| crystal | symmetry | functional | calculated energy band gap [eV] |
|---|---|---|---|
| ZrBaRa2O5 | P4mm | r²SCAN | 2.96 |
| Mg2AlO6P | C2/m | GW (G0W0 from r2SCAN) | 7.95 |
| V2ThHgO8 | I-4m2 | HSE06 | 4.19 |
| Rh2AlSi | P4/mmm | r²SCAN | 0.00 |
| PbCl2-type barium bromochloride | Pnma | HSE06 | 5.61 |
| GaCdI3 | R-3 | r2SCAN+rVV10 | 1.80 |
| Sn3CuRu2Ta3 | Cc | HSE06 | 0.96 |
| cadmium selenate | I4_1/a | r²SCAN | 2.41 |